We ran LDA on Ni2Sb2S3Se3 [R3] and found that its DOS within ~0.2 eV of E$_{F}$ is 0.552 states/eV per atom.